Q: What does r2SCAN+rVV10 give for a cluster of 2 Rh atoms on α-cristobalite SiO2(101) terminated by 2.4 OSi(CH3)3 and 2.4 OH groups per square nanometer (lowest-energy structure lying parallel to the surface) (remark: may include a change of the surface itself; an atom lies within the surface)?
A: The net Bader charge of the cluster is 0.13 e and the energy to detach the cluster from the support with its shape held frozen (positive if bound) is 2.59 eV.

Q: What does RPBE//r2SCAN+rVV10 give for the reaction Sn(N2H4)2* + 4 F* → Sn vacancy + SnF4(N2H4)2(g) at a top Sn atom (originally bonded to 6 F) on (001) surface of SnF4 (surface area of 1.65 nm² per cell) (remark: not checked against measurements)?
A: The etch product desorption energy is 1.76 eV.

Q: What does HSE06+D3(BJ)//r2SCAN+rVV10 give for a 6-atom Pd cluster on monolayer MoTe2 (lowest form found, unreacted with the surface) (remark: the same calculation in r2SCAN+rVV10 missed its lab check)?
A: The energy per atom to break the cluster up completely into isolated adatoms on the surface is 0.11 eV and the energy released per atom on forming the adsorbed cluster from free gas-phase atoms (positive if exothermic) is 2.75 eV.

Q: What does PBEsol on HSE06 geometries give for N on O's site with added H (charge +6; 1.2 Å into the amorphous In3GaZn2O8 from the interface; nearest its centre are H at 1.2 Å, N at 1.2 Å and O at 1.3 Å) in a stack of amorphous HfO2 film on amorphous In3GaZn2O8 (remark: atoms' shifts narrowly missed their lab check; one small model of the interface; includes a wider rearrangement of the stack; atoms move off their sites)?
A: The defect-induced ΔE_B(O 1s) (initial state, one atom 3.9 Å from the defect center, lower of 2 distinct values there) is 0.17 eV, the defect-induced initial-state O 1s binding-energy shift for one atom 3.9 Å from the defect center (higher-valued of 2 site types at that distance) is 0.74 eV, the change in initial-state Zn 2p binding energy caused by the defect at one atom 3.9 Å from its centre is 0.62 eV, the change in initial-state In 3d binding energy caused by the defect at one atom 3.9 Å from its centre is 0.58 eV and the change in initial-state Hf 4f binding energy caused by the defect at one atom 4.0 Å from its centre is 0.89 eV.

Q: What does GGA-PBEsol give for the (33-65) twin boundary in WC-type TaN (remark: not checked against measurements; a lower structure may exist)?
A: The E_GB is 3.491 J/m2.

Task: estimate the r2SCAN+rVV10 result for a shorted capacitor of wurtzite Al0.67Sc0.33N (0001) between Ti-ended TiN(111) electrodes (8 cation planes thick, ordered alloy with zigzag chains of the rarer cation, rock-salt TiN strained to fit the film, abrupt single-domain model, polarized from bottom to top, with one N vacancy in the outermost layer at the top interface, one per 55 Å², neutral cell, planes counted from the interface that the polarization points away from) (remark: not checked against measurements; the electrode is strained by up to 5.6%).
Answer: band shift ΔE in cation layer 1 (defective minus pristine, Fermi levels aligned) -0.03 eV, band shift ΔE in cation layer 2 (defective minus pristine, Fermi levels aligned) -0.09 eV, band shift ΔE in cation layer 3 (defective minus pristine, Fermi levels aligned) -0.15 eV, band shift ΔE in cation layer 4 (defective minus pristine, Fermi levels aligned) -0.24 eV, band shift ΔE in cation layer 5 (defective minus pristine, Fermi levels aligned) -0.34 eV and band shift ΔE in cation layer 6 (defective minus pristine, Fermi levels aligned) -0.40 eV

Task: estimate the LAK on r2SCAN geometries result for an O atom (bonded to 1 In, 1 Ga and 2 Zn; 2.82 Å from the defect) at an O vacancy holding one H (charge +1; as H on metal; the missing O was bonded to 2 In and 2 Zn; nearest metals Zn at 1.7 Å, In at 2.2 Å, In at 2.5 Å, Zn at 2.7 Å and Ga at 3.2 Å) in a-In–Ga–Zn–O with cation ratio In:Ga:Zn = 1:1:2 (remark: such values missed their lab check; a learned potential made the glass).
Answer: ¹⁷O QCC (C_Q) -1.78 MHz

Task: estimate the LC-ωPBE-D3(BJ)/SMD//B3LYP-D4 result for NH3-assisted hydrolysis of the Ge–Ge bond in the germanium cluster model GeH(GeH3)(OH)-GeH3 in aqueous solution (associative attack at 1 molar etchant, with 3 more water molecules included explicitly) (remark: this method missed its lab check).
Answer: ΔG of the reactant complex vs. separated reactants (25 °C) 17.2 kJ/mol, ΔG of the first intermediate (adduct) vs. separated reactants at 25 °C 57.1 kJ/mol, Gibbs free energy ΔG at 25 °C of the second transition state, in which the Ge–Ge bond breaks, referenced to infinitely separated reactants 115.6 kJ/mol, G(INT2) − G(separated reactants) at 25 °C (bond broken, new group on the center) 98.1 kJ/mol, G_rel of the 3rd TS (H transfer, T = 25 °C, zero at separated reactants) 118.1 kJ/mol and Gibbs energy ΔG of the post-reactive complex relative to the reactants at infinite separation (25 °C) 13.0 kJ/mol

Task: estimate the DD-RSH-CAM result for interstitial Pt in α-Ga2O3 (R-3c).
Answer: shortest Pt–O bond length, q = +3 2.00 Å, shortest Pt–O bond length, q = +2 1.99 Å and shortest Pt–O bond length, q = 0 1.90 Å

Task: estimate the DD-PBE0 on HSE06 geometries result for a Sn-on-P substitution in zinc-blende gallium(III) phosphide (No. 216) (charge 0, spin 1/2, about C1 symmetry, nucleus: Sn with 4 Ga at 2.52 to 2.66 Å, part of the defect and with the most spin) (remark: the isotropic part lacks core polarization).
Answer: ¹¹⁹Sn isotropic hyperfine parameter 204 MHz and anisotropic ¹¹⁹Sn hyperfine coupling constant b (A∥ = a + 2b) -292 MHz

Q: What does r2SCAN on HSE06 geometries give for a Lu–Zr defect pair (Lu_Hf–Zr_Hf) in baddeleyite-type hafnia (charge +1, spin 1, about C1 symmetry, nucleus: Hf with 7 O at 2.04 to 2.20 Å, 2.11 Å from the atom with the most spin) (remark: the isotropic part lacks core polarization)?
A: The ¹⁷⁷Hf isotropic hyperfine parameter a_iso is -9.56 MHz and the ¹⁷⁷Hf anisotropic hyperfine parameter b (A∥ = a + 2b) is -0.32 MHz.

Task: estimate the HISS result for a Mg–C defect pair (Mg_Si–C_i) in 4H-silicon carbide (Si site with quasi-cubic stacking, spin magnetic moments of 0 μB in the +2 charge state and 1 μB in the +1 charge state, with the +1 state in a metastable atomic configuration) (remark: the same atoms are lower as another defect; such barriers missed their lab check, and real ones can be far lower).
Answer: Marcus electron-capture barrier, q = +2 1.21 eV, hole capture barrier E_b (classical, CCD, initial charge state q = +1) 0.17 eV and nonradiative hole capture barrier in the Marcus approximation, charge state +1 before capture 0.12 eV

Q: What does rev-vdW-DF2 give for an ordered monolayer of the sulfonic acid C6H6O3S (R-SO3H → RSO3* + ½ H2, R = phenyl) on adsorbate-free Cu(100) surface (4.51 molecules per square nanometre, with 2 in the computational cell) (remark: this kind of calculation missed its lab check; such tilts were far too large)?
A: The avg. tail tilt vs. surface normal is 4.5 deg.

Q: What does optB88-vdW//rev-vdW-DF2 give for the reaction Zr(N(CH3)2)3(Cp)* → Zr(CH3NCH2)(N(CH3)2)2(Cp)* + H* on Si-terminated ZrSi2(021) (axes c < a < b) (remark: this method puts whole depositions too far uphill)?
A: The energy of reaction with all species adsorbed separately is -0.97 eV.

Task: estimate the r2SCAN on r2SCAN+rVV10 geometries result for a C atom (in C2H6N; bonded to 3 H and N; one of 2 alike) of the adsorbed product of the step Ti(NMe2)4 → Ti(NMe2)3* + NMe2* on bare GaAs (110) substrate (areal coverage of 0.74 per square nanometer) (remark: the product may have lower forms).
Answer: ground-state Bader charge of C 0.39 e, C Bader charge (core-hole state, incl. hole charge) -0.76 e and core-hole-induced increase in the adsorbate's Bader electron count (overestimates CT) 0.19

Q: What does PBEsol on r2SCAN geometries give for amorphous W36Si14N50 with one added Pt atom (largest-void insertion with ionic relaxation, mean of the per-site values) (remark: not checked against measurements; a learned potential made the glass; the glass settled further at some sites)?
A: The solution energy referenced to bulk Pt is 0.43 eV.

Task: estimate the r2SCAN+rVV10 result for the etch step *Si + *NH2 + HBr(g) → *Si-Br + NH3(g) (HBr turning NH2 into NH3; once the site has reacted with 2 HBr) on bare β-Si3N4(0001) (1.50 nm² cell) (remark: the surface is metastable, as it has a lower form).
Answer: q_Hirshfeld(reacting Br, TS) 0.21 e and q_Hirshfeld(reacting H, TS) 0.09 e

Task: estimate the r²SCAN result for an O atom (bonded to 2 Ga and 1 Zn at 1.81 to 1.96 Å) in a-In–Ga–Zn–O with cation ratio In:Ga:Zn = 2:3:1 (defect-free, melt-quenched sample 7) (remark: such values missed their lab check; a learned potential made the glass).
Answer: ¹⁷O QCC (C_Q) 4.21 MHz and quadrupolar asymmetry parameter η_Q 0.60

Task: estimate the ωB97M-V without VV10//ωB97X-D3(BJ) result for gaseous ScEt2(NH2) (name: amidodiethylscandium).
Answer: μ_tot 1.42 D

Q: What does r2SCAN+rVV10 on rescaled rev-vdW-DF2 geometries give for a substitutional Ga impurity at a lattice site 4.4 Å beneath the (10-11) surface of Ru (remark: the same calculation in rev-vdW-DF2 missed its lab check on pure metals)?
A: The substitution energy of Ga for Ru (Ga referenced to gas-phase GaH3 minus 3/2 H2, Ru to solid Ru) is -1.68 eV.

Q: What does r2SCAN+rVV10//rev-vdW-DF2 give for an adlayer of OH on Ir(100) (1.19 nm² cell) (remark: lies above a mixture of thinner and denser layers in rev-vdW-DF2)?
A: The average formation energy per adsorbate at a coverage of 3.4 nm⁻², relative to gas-phase H2O and H2 is -0.64 eV, the average formation energy per adsorbate at a coverage of 8.4 nm⁻², relative to gas-phase H2O and H2 is -0.53 eV and the average formation energy per adsorbate at a coverage of 10.1 nm⁻², relative to gas-phase H2O and H2 is -0.45 eV.

Task: estimate the r2SCAN with HSE06 band edges result for Pb on Y's site in YAG (Y3Al5O12) (Ia-3d) (in the growth that favours it most, with chemical potentials relative to the elements of -1.39 eV for Pb and -8.43 eV for Y) (remark: not checked against measurements).
Answer: defect formation energy ΔH_D,q (q = +1, E_F = E_V) -1.40 eV, defect formation energy ΔH_D,q (q = -1, E_F = E_V) 4.06 eV and E_form (E_F at midgap) 0.93 eV

Q: What does r²SCAN give for an O atom (bonded to 3 In and 1 Zn; 3.01 Å from the defect) at an O vacancy (charge 0; the missing O was bonded to 3 In; nearest metals In at 1.5 Å, In at 2.3 Å, In at 2.8 Å, In at 3.8 Å and In at 3.9 Å) in amorphous In-Ga-Zn oxide (In:Ga:Zn = 4:1:1) (remark: not checked against measurements; a learned potential made the glass; includes a lasting rearrangement of the glass; with the core hole its sign may differ)?
A: The initial-state O 1s core-level binding energy shift relative to the O average in the defect-free film is -0.44 eV and the initial-state chemical shift of the O 1s XPS binding energy from the same atom's defect-free value is 0.03 eV.

Task: estimate the r²SCAN result for C on F's site in CaF2 (Fm-3m) (remark: this charge state isn't settled).
Answer: shortest C–Ca bond length, q = -3 2.19 Å and off-center displacement of C (charge state -3) 0.00 Å

Q: What does r2SCAN+rVV10 give for atomic nitrogen adsorbate on unpassivated TaC(100) (surface concentration 0.78E14 cm-2)?
A: The Bader charge on the adsorbate (net, positive for electron loss) is -1.36 e, the adsorbate-induced work-function shift, Δφ is 0.20 eV and the absolute Hirshfeld spin moment of the adsorbate is 0.00 Bohr magnetons.

Task: estimate the ωB97M-V/SMD//B3LYP-D4 result for H3O⁺-assisted hydrolysis of SiF3–NHSi(CH3)3 (a cluster mimicking SiCN) at the Si–N bond in water (associative attack at 1 molar etchant, with 3 more water molecules included explicitly) (remark: this method missed its lab check; the change with temperature is unreliable; probably too high, as the hydronium must stay beside the bond; ωB97M-V's Si-N barriers are far below those from measured etch rates).
Answer: activation free energy at 80 °C (largest rise from the reactants or any earlier minimum, on or off the pathway) 64.1 kJ/mol, per-bond log10 TST rate (rate in s⁻¹) for 1 M etchant at T = 80 °C 3.4, activation free energy at 160 °C (largest rise from the reactants or any earlier minimum, on or off the pathway) 80.8 kJ/mol and per-bond log10 TST rate (rate in s⁻¹) for 1 M etchant at T = 160 °C 3.2

Task: estimate the r2SCAN+rVV10 result for the etch step (*Si)(*SiH)2Si• + HCl(g) → (*Si)(*SiH)2SiCl + H(g) (the dangling bond taking Cl from HCl) on Si(110), with one H on each top Si atom (1.25 nm² cell).
Answer: bond length d_Si–Cl in the product for the bond formed in the reaction 2.09 Å

Q: What does rev-vdW-DF2 give for AlH2Cl on η2-CuAl(001) with mixed Al/Cu termination (cell axes ordered b < c < a)?
A: The vibrational zero-point energy change accompanying adsorption is 0.07 eV, the Bader charge on the adsorbate (net) is -0.70 e, the adsorbate-induced work function change, one adsorbate per 1.23 nm² is 0.65 eV and the largest harmonic frequency of the adsorbed species is 1496 1/cm.

Q: What does r²SCAN give for an In atom (bonded to 5 O; to 6 O without the defect; 2.26 Å from the defect) at an O vacancy (charge +2; the missing O was bonded to 3 In; nearest metals In at 2.3 Å, In at 2.5 Å, In at 3.2 Å, In at 3.6 Å and In at 3.7 Å) in non-crystalline In-Zn oxide of metal composition In:Zn = 5:1 (remark: not checked against measurements; a learned potential made the glass; includes a lasting rearrangement of the glass; without the cell's charged background, about 0.2 eV higher per unit of positive charge; with the core hole its sign may differ)?
A: The initial-state In 1s core-level binding energy shift relative to the In average in the defect-free film is 0.10 eV and the initial-state chemical shift of the In 1s XPS binding energy from the same atom's defect-free value is 0.47 eV.

Q: What does r²SCAN give for an O atom (bonded to 1 In, 2 Ga and 1 Zn; 2.85 Å from the defect) at an O vacancy holding two H (charge +2; as one H on metal and a hydroxyl; the missing O was bonded to 2 Ga and 1 Zn; nearest metals Ga at 1.8 Å, Ga at 1.9 Å, Zn at 2.6 Å, Zn at 3.2 Å and Ga at 3.4 Å) in amorphous In-Ga-Zn oxide (In:Ga:Zn = 1:3:6) (remark: such values missed their lab check; a learned potential made the glass)?
A: The ¹⁷O QCC (C_Q) is -4.30 MHz and the quadrupolar asymmetry parameter η_Q is 0.87.

Task: estimate the HSE result for Ag on Ga's site in Ga7AlAs8 (F-43m) (an ordered alloy, on the 24g site with 4 As neighbours at a mean 2.46 Å) (remark: this charge state isn't settled).
Answer: shortest Ag–As bond length, q = +1 2.50 Å and off-center displacement of Ag (charge state +1) 0.01 Å

Task: estimate the HSE result for interstitial Ta in tellurobismuthite (bismuth(III) telluride) (remark: a lower state may be missing; a further charge may be stable; this method missed its lab check).
Answer: lowest thermodynamically stable charge state 0.00 e